r2SCAN run on gallium zinc oxide (amorphous, 1 Ga per 1 Zn), Zn atom (bonded to 5 O; to 4 O without the defect; 2.50 Å from the defect) at interstitial H (charge +1; as a hydroxyl; nearest metals Zn at 2.5 Å, Ga at 2.5 Å, Zn at 2.5 Å, Zn at 2.6 Å and Ga at 2.8 Å) (remark: such values missed their lab check; a learned potential made the glass; includes a lasting rearrangement of the glass) finished: C_Q (e²qQ/h) of ⁶⁷Zn = -14.9 MHz, electric field gradient asymmetry parameter = 0.41
LAK on r²SCAN geometries run on a-InGaZnO (In:Ga:Zn = 1:3:6), Zn atom (bonded to 4 O at 1.94 to 2.04 Å) (the lower in coupling of 2 such), no defects, quench #6 (remark: such values missed their lab check; a learned potential made the glass) finished: C_Q (e²qQ/h) of ⁶⁷Zn = -9.0 MHz